Task: estimate the r²SCAN+rVV10 result for P-site S (S_P) (site 2 of 4) in Al4Ga3P4As3 in R3m, #160 (substituted fraction x = 1/12) (remark: doubtful).
Answer: net spin moment of the cell 0.255 μB and largest spin moment on one atom 0.017 μB

Task: estimate the mBEEF result for a neutral In antisite on the P site (In_P) (site 2 of 5) in AlIn5P5Sb in P3m1, #156 (supercell size: 48 atoms) (remark: doubtful: the moment doesn't fit the electron count, so bands are partly filled on this k-mesh).
Answer: net spin moment of the cell 0.656 μB and largest spin moment on one atom 0.119 μB